Crystal; Space group; Method; Opposite-spin valence band edge below the VBM [eV]; Opposite-spin conduction band edge above the CBM [eV]
triclinic Bi25O38; P1; r2SCAN; 0.56; 1.34